{"formula": "bare W(110) surface", "case": "reaction Ta(NtBu)(NMe2)3 → C10H26N4Ta* + H* (by C-H scission; Ta(NtBu)(NMe2)3 = (tert-butylimido)tris(dimethylamido)tantalum) at a full inhibitor layer of butanethiol (bound by BuSH → C4H9S* + ½ H2; 6.1 per nm²), 1.48 nm² cell", "xc": "rev-vdW-DF2//r2SCAN+rVV10", "remark": "not checked against measurements; from a constrained structure, not a true saddle", "ETS relative to the separated reactants [eV]": 6.33, "Ea from the adsorbed state [eV]": 6.85, "transition-state energy difference between the inhibited and uninhibited surfaces (inhibited − uninhibited, each at its best site) [eV]": 9.71}
{"formula": "hydroxyl-covered hexagonal La2O3(0001) (OH coverage 10.0 nm⁻²)", "case": "reaction O-H* + Ru(EtCp)2 → O-Ru(EtCp)* + EtCpH (Ru(EtCp)2 = bis(ethylcyclopentadienyl)ruthenium) at a full inhibitor layer of aniline (bound by aniline + OH* → C6H6N* + H2O; 3.3 per nm²), less one molecule per cell,, 1.20 nm² cell, gas at 10 Pa", "xc": "transition-state theory on HSE06-D3(BJ)//r2SCAN+rVV10", "remark": "not checked against measurements; the slab has a lower form; the surface has many forms, and lower ones may exist; with estimated vibrations", "Arrhenius activation energy of the reaction from the adsorbed state at 250 °C [eV]": 2.91, "decadic logarithm of the rate coefficient in s⁻¹ for reaction out of the adsorbed state at 250 °C": -15.2, "lg of the reactive collision probability at the surface at 250 °C": -24.3}
{"formula": "bare Cu(100) surface", "case": "reaction MoCl5 → MoCl4* + Cl* at a full inhibitor layer of aniline (bound by aniline → C6H6N* + ½ H2; 3.9 per nm²), 1.01 nm² cell, gas at 10 Pa", "xc": "transition-state theory on rev-vdW-DF2//r2SCAN+rVV10", "remark": "not checked against measurements; from a constrained structure, not a true saddle; the adsorbed precursor is ionized, so this holds only at about one per cell; the inhibitors move aside, over an unknown barrier; the top may be a constrained point on the way into the layer; with estimated vibrations", "Arrhenius activation energy of the reaction from the adsorbed state at 400 °C [eV]": 1.46, "decadic logarithm of the rate coefficient in s⁻¹ for reaction out of the adsorbed state at 400 °C": 1.9, "log10 of the site-normalised forward rate (s⁻¹) at 400 °C, reverse step neglected": -4.4}
{"formula": "TiN (100), bare", "case": "reaction C4H10O3P* + H2O → BuPO3H2 + OH* at a full inhibitor layer of butylphosphonic acid (bound by BuPO3H2 → PC4H10O3* + ½ H2; 5.6 per nm²), 1.78 nm² cell", "xc": "r2SCAN+rVV10", "remark": "this method missed its lab check on layers' densities and losses; a higher saddle may lie on the way; its electronic state is in doubt", "Ea from the adsorbed state [eV]": 1.65}
{"formula": "H-terminated Si(100)-(2×1), one H per surface dimer atom", "case": "reaction Ru(acac)2(CO)2 → RuC12H14O6* (in which the surface's Si-Si bond parts; Ru(acac)2(CO)2 = bis(acetylacetonato)dicarbonylruthenium), 2.36 nm² cell, gas at 10 Pa", "xc": "transition-state theory on rev-vdW-DF2//r2SCAN+rVV10", "remark": "this method missed its lab check on sticking probabilities; with estimated vibrations", "log10 of net reaction events per site per second at 150 °C, disregarding competing reactions": -21.6, "log10 of net reaction events per site per second at 250 °C, disregarding competing reactions": -17.8, "log10 of net reaction events per site per second at 350 °C, disregarding competing reactions": -15.3, "log10 of net reaction events per site per second at 450 °C, disregarding competing reactions": -14.1}
{"formula": "amorphous MoO3 with 4.1 OH per nm² (a model of molybdenum's native oxide), carrying the product of O-H* + Ru(EtCp)(NC4H4) → O-Ru(EtCp)* + pyrrole", "case": "reaction Ru(EtCp)* + H2 → RuH(EtCp)* + H* (with that H on an atom that held the fragment), 1.46 nm² cell", "xc": "r2SCAN+rVV10", "remark": "not checked against measurements; from a constrained structure, not a true saddle; one patch of a glass that a learned potential made; the precursor's own reaction is doubtful", "Ea from the adsorbed state [eV]": 0.73, "ETS relative to the separated reactants [eV]": 0.64}
{"formula": "amorphous HfO2 with 6.7 OH per nm²", "case": "reaction [C6H5O3P]H* + Hf(NMe2)4 → [C6H5O3P]Hf(NMe2)3* + HNMe2 (Hf(NMe2)4 = tetrakis(dimethylamido)hafnium) at a full inhibitor layer of phenylphosphonic acid (bound by PhPO3H2 + OH* → PC6H5O3* + H* + H2O; 3.3 per nm²), 1.19 nm² cell", "xc": "HSE06-D3(BJ)//r2SCAN+rVV10", "remark": "not checked against measurements; one patch of a glass that a learned potential made; the top may be a constrained point on the way into the layer", "ETS relative to the separated reactants [eV]": 0.10}
{"formula": "amorphous Al2O3 with 7.2×10¹⁴ OH/cm²", "case": "reaction O-[C10H23Si]* + MoO2Cl2 → O-MoOCl2(O[C10H23Si])* at a full inhibitor layer of (dimethylamino)dimethyl(octyl)silane (bound by SiMe2(nOct)(NMe2) + H* → SiC10H23* + C2H7N; 2.7 per nm²), less one molecule per cell,, 1.11 nm² cell, gas at 10 Pa", "xc": "transition-state theory on r2SCAN+rVV10", "remark": "not checked against measurements; one patch of a glass that a learned potential made; the product can fall back, so it assumes a further step that takes 1 s; the slab has a lower form; with estimated vibrations", "log10 of net reaction events per site per second at 250 °C, disregarding competing reactions": -6.8, "log10 of net reaction events per site per second at 400 °C, disregarding competing reactions": -8.6, "log10 of net reaction events per site per second at 550 °C, disregarding competing reactions": -9.8}
{"formula": "bare Mo(110) surface", "case": "reaction [C4H9S]* + Al(iBu)3 → iBu* + [C4H9S]Al(iBu)2 (Al(iBu)3 = triisobutylaluminium) at a full inhibitor layer of butanethiol (bound by BuSH → C4H9S* + ½ H2; 5.9 per nm²), less one molecule per cell,, 1.54 nm² cell, gas at 10 Pa", "xc": "transition-state theory on rev-vdW-DF2//r2SCAN+rVV10", "remark": "not checked against measurements; a structure isn't fully relaxed; from a constrained structure, not a true saddle; the final products' energy is unknown; with estimated vibrations", "log10 of net reaction events per site per second at 150 °C, disregarding competing reactions": -48.8, "log10 of net reaction events per site per second at 250 °C, disregarding competing reactions": -40.2, "log10 of net reaction events per site per second at 350 °C, disregarding competing reactions": -34.3}
{"formula": "Ge(100)-(2×1), with one H on each dimer atom", "case": "reaction Ge-H* + MoCl5 → Ge-MoCl4* + HCl, 1.28 nm² cell, gas at 10 Pa", "xc": "transition-state theory on HSE06-D3(BJ)//r2SCAN+rVV10", "remark": "r2SCAN+rVV10 missed its lab check on sticking probabilities", "log10 of the reverse rate constant in s⁻¹ at 250 °C": 6.4, "lg of the reactive collision probability at the surface at 250 °C": 0.0}
{"formula": "bare NiSi(010), in the setting Pnma, whose b is the shortest axis", "case": "reaction Hf(NMe2)4 → Hf(NMe2)3* + NMe2* (Hf(NMe2)4 = tetrakis(dimethylamido)hafnium) at a full inhibitor layer of butanethiol (bound by BuSH → C4H9S* + H*; 4.4 per nm²), less one molecule per cell,, 1.13 nm² cell", "xc": "r2SCAN+rVV10", "remark": "not checked against measurements; crowded by its periodic images; from a constrained structure, not a true saddle; the reference layer relaxed to a lower form; the slab has a lower form", "Ea from the adsorbed state [eV]": 3.68}
{"formula": "amorphous SiO2 with 4.1×10¹⁴ OH/cm²", "case": "reaction O-H* + HfCl4 → O-HfCl3* + HCl at a full inhibitor layer of (dimethylamino)dimethyl(octyl)silane (bound by SiMe2(nOct)(NMe2) + H* → SiC10H23* + C2H7N; 2.8 per nm²), less one molecule per cell,, 1.45 nm² cell", "xc": "ωB97M-V//r2SCAN+rVV10", "remark": "not checked against measurements; an unconfirmed saddle; one patch of a glass that a learned potential made; the reference layer relaxed to a lower form; the slab has a lower form", "ETS relative to the separated reactants [eV]": -0.21, "Ea from the adsorbed state [eV]": 0.86, "transition-state energy difference between the inhibited and uninhibited surfaces (inhibited − uninhibited, each at its best site) [eV]": 0.50}
{"formula": "hydroxylated rutile SnO2(110), with 4.7 terminal OH and 4.7 bridging OH per nm²", "case": "reaction O-[C3H9Si]* + Ru(EtCp)2 → O-Ru(EtCp)* + [C3H9Si]EtCp (Ru(EtCp)2 = bis(ethylcyclopentadienyl)ruthenium) at a full inhibitor layer of (dimethylamino)trimethylsilane (bound by SiMe3(NMe2) + H* → SiC3H9* + C2H7N; 2.3 per nm²), 1.29 nm² cell, gas at 10 Pa", "xc": "transition-state theory on optB88-vdW//r2SCAN+rVV10", "remark": "not checked against measurements; from a constrained structure, not a true saddle; sensitive to the slab's thickness; the final products' energy is unknown; with estimated vibrations", "log10 of net reaction events per site per second at 150 °C, disregarding competing reactions": -58.6, "log10 of net reaction events per site per second at 250 °C, disregarding competing reactions": -47.4, "log10 of net reaction events per site per second at 350 °C, disregarding competing reactions": -39.8}
{"formula": "bare Ru(0001)", "case": "dimethylbis(methylcyclopentadienyl)hafnium adsorbed on a full inhibitor layer of aniline (bound by aniline → C6H6N* + ½ H2; 1.9 per nm²), less one molecule per cell,, 1.57 nm² cell", "xc": "r2SCAN+rVV10", "remark": "not checked against measurements", "molecular E_ads, negative for exothermic adsorption [eV]": -2.28}
{"formula": "amorphous Si3N4 with 4.3 NH2 and 4.3 NH per nm²", "case": "reaction N-H* + MoCp2H2 → N-MoH2(C5H5)* + CpH (MoCp2H2 = bis(cyclopentadienyl)dihydridomolybdenum) at a full inhibitor layer of acetic acid (bound by AcOH + NH2* → C2H3O2* + NH3; 4.3 per nm²), 1.16 nm² cell, gas at 10 Pa", "xc": "transition-state theory on HSE06-D3(BJ)//r2SCAN+rVV10", "remark": "not checked against measurements; from a constrained structure, not a true saddle; its edge-sharing tetrahedra may be unusually reactive; one patch of a glass that a learned potential made; other bonds change too; the slab has a lower form; with estimated vibrations", "log10 of net reaction events per site per second at 150 °C, disregarding competing reactions": -34.2, "log10 of net reaction events per site per second at 250 °C, disregarding competing reactions": -28.0, "log10 of net reaction events per site per second at 350 °C, disregarding competing reactions": -23.7}
{"formula": "amorphous WO3 slab with a surface OH density of 4.1 per nm², modeling the native oxide on tungsten", "case": "MoO2Cl2 adsorbed on a full inhibitor layer of butylphosphonic acid (bound by BuPO3H2 + OH* → PC4H10O3* + H2O; 1.4 per nm²), 1.46 nm² cell", "xc": "transition-state theory on HSE06-D3(BJ)//r2SCAN+rVV10", "remark": "not checked against measurements; one patch of a glass that a learned potential made; with estimated vibrations", "activation energy of non-dissociative desorption at 400 °C (Arrhenius) [eV]": 0.70, "log10(k_des/s⁻¹) for molecular desorption at 250 °C": 11.2, "log10(k_des/s⁻¹) for molecular desorption at 400 °C": 12.8}
{"formula": "Co native oxide surface model: wurtzite CoO(0001), 5.7 OH/nm², all bridging", "case": "reaction O-[C4H12NSi]* + Hf(NMe2)4 → O-Hf(NMe2)3* + [C4H12NSi]NMe2 (Hf(NMe2)4 = tetrakis(dimethylamido)hafnium) at a full inhibitor layer of bis(dimethylamino)dimethylsilane (bound by SiMe2(NMe2)2 + H* → SiC4H12N* + C2H7N; 2.8 per nm²), 1.40 nm² cell, gas at 10 Pa", "xc": "transition-state theory on r2SCAN+rVV10", "remark": "not checked against measurements; from a constrained structure, not a true saddle; other bonds change too; with estimated vibrations", "decadic logarithm of the rate coefficient in s⁻¹ for reaction out of the adsorbed state at 250 °C": -34.1, "lg of the reactive collision probability at the surface at 250 °C": -48.0}
{"formula": "disordered RuO2 on Ru(0001) with an OH density of 3.8 nm⁻² (ruthenium native-oxide model)", "case": "reaction [C4H10O3P]H* + Ru(EtCp)2 → [C4H10O3P]Ru(EtCp)* + EtCpH (Ru(EtCp)2 = bis(ethylcyclopentadienyl)ruthenium) at a full inhibitor layer of butylphosphonic acid (bound by BuPO3H2 + OH* → PC4H10O3* + H2O; 3.8 per nm²), 1.57 nm² cell, gas at 10 Pa", "xc": "transition-state theory on r2SCAN+rVV10", "remark": "not checked against measurements; a spectator ligand has slipped on or left its metal; from a constrained structure, not a true saddle; one patch of a glass that a learned potential made; with estimated vibrations", "log10 of net reaction events per site per second at 150 °C, disregarding competing reactions": -23.1, "log10 of net reaction events per site per second at 250 °C, disregarding competing reactions": -18.8, "log10 of net reaction events per site per second at 350 °C, disregarding competing reactions": -15.9}
{"formula": "Si0.5Ge0.5(100) surface with each dimer's Si bearing OH and its Ge bearing H, on alternate sides of the dimer row", "case": "bis(ethylcyclopentadienyl)ruthenium adsorbed on a full inhibitor layer of (dimethylamino)trimethylsilane (bound by SiMe3(NMe2) + H* → SiC3H9* + C2H7N; 3.3 per nm²), 1.22 nm² cell", "xc": "ωB97M-V//r2SCAN+rVV10", "remark": "not checked against measurements; one random arrangement of the alloy", "molecular E_ads, negative for exothermic adsorption [eV]": -0.65}
{"formula": "clean CoSi2(111) terminated by a Si-Co-Si trilayer", "case": "tetrakis(dimethylamido)hafnium adsorbed on a full inhibitor layer of aniline (bound by aniline → C6H6N* + H*; 3.6 per nm²), less one molecule per cell,, 1.10 nm² cell", "xc": "r2SCAN+rVV10", "min. d(H···H) between adsorbate and inhibitor [angstrom]": 1.85, "precursor Hf height above the top non-hydrogen atom of the undisturbed layer [angstrom]": 1.4, "q_Bader of the adsorbed molecule [e]": -0.01}
{"formula": "amorphous Ta2O5 with 4.7×10¹⁴ OH/cm²", "case": "bis(cyclopentadienyl)dihydridomolybdenum adsorbed, 1.27 nm² cell", "xc": "r2SCAN+rVV10", "remark": "one patch of a glass that a learned potential made; the slab has a lower form", "shortest distance from the molecule's H to the surface's Ta [angstrom]": 2.21, "q_Bader of the adsorbed molecule [e]": 0.10}
{"formula": "bare Pt(111) surface", "case": "reaction Ru(tmm)(CO)3 → Ru(tmm)(CO)2* + CO* (Ru(tmm)(CO)3 = tricarbonyl(trimethylenemethane)ruthenium) at a full inhibitor layer of pyridine (bound by pyridine → C5H4N* + ½ H2; 4.2 per nm²), 1.67 nm² cell", "xc": "rev-vdW-DF2//r2SCAN+rVV10", "remark": "not checked against measurements; an unconfirmed saddle", "ETS relative to the separated reactants [eV]": 1.56, "Ea from the adsorbed state [eV]": 1.99, "transition-state energy difference between the inhibited and uninhibited surfaces (inhibited − uninhibited, each at its best site) [eV]": 4.55}
{"formula": "bare W-terminated (0001) surface of WC", "case": "reaction HfCl4 → HfCl3* + Cl* at a full inhibitor layer of aniline (bound by aniline → C6H6N* + ½ H2; 3.4 per nm²), less one molecule per cell,, 0.88 nm² cell", "xc": "rev-vdW-DF2//r2SCAN+rVV10", "remark": "not checked against measurements; the layer has a lower form", "ΔEr for forming the adsorbed products from the non-interacting reactants [eV]": -2.34}
{"formula": "hydroxylated monoclinic ZrO2(-111), with 4.5 bridging OH per nm², carrying the product of Mo(PhEt)2 → Mo(PhEt)* + PhEt", "case": "H2 adsorbed, 1.33 nm² cell, gas at 10 Pa", "xc": "transition-state theory on rev-vdW-DF2//r2SCAN+rVV10", "remark": "not checked against measurements; the precursor's own reaction is doubtful", "lg θeq for molecular adsorption at 250 °C, with no reactions considered": -7.6}